1. Ba₂Sc₂O₅ (space group Ima2): r2SCAN+rVV10 magnetic moment 0.0 μB per atom
2. β-Sr₂SiO₄ (space group P2₁/c), (001) face: r²SCAN (remark: about 1.2 eV more on a face of like energy) semilocal ionisation energy 4.46 eV
3. V₂C (space group P3̄m1): r²SCAN shear modulus 98 GPa, Young's modulus 258 GPa
4. MgZn2S3 (space group Cmc21), interstitial Fe: r2SCAN, against HSE06's band edges defect's donor level, below the conduction-band bottom 0.80 eV, defect's deepest level, from the nearer band edge 1.32 eV
5. TiTaN (space group Pmn2₁): r²SCAN density 10.58 g/cm³, energy above competing phases 42 meV/atom, cohesive energy 7.08 eV/atom, states at Fermi level 0.28 per eV per atom
6. PbSi₂₆C₂₇ (space group F4̄3m): r2SCANh volume 11 Å³ per atom
7. LaCu3Se3 (space group P-31m), (11-22) surface: r²SCAN surface energy 0.4 J/m²
8. BaCrTeO₆ (space group C2): r2SCAN+U largest atomic moment 1.69 μB, magnetisation 0.00 T, lead of parallel spins over the best other order -2 meV per magnetic atom